First-principles data

According to PBEsol on HSE06 geometries, a zirconium–zirconium defect pair (Zr_Y–Zr_Y) in cubic Y2O3 (charge -1, spin 1/2, on the Y site with 6 O at a mean 2.28 Å and the Y site with 6 O at a mean 2.28 Å, about C1 symmetry, nucleus: Zr with 6 O at 2.10 to 2.81 Å, part of the defect, 3.49 Å from the atom with the most spin) (remark: not checked against measurements) has a quadrupole coupling eQVzz/h of ⁹¹Zr of -53.6 MHz.

At the RPBE on rescaled r2SCAN geometries level, a free-standing 0.62 nm diameter [0001] nanowire of Pt2Al3 (P-3m1) (10 atoms per repeat, as Al6Pt4) (remark: not checked against measurements) shows an excess energy over the bulk crystal (0 K) of 0.920 eV/atom and an excess energy per nominal surface area (0 K) of 1.41 J/m².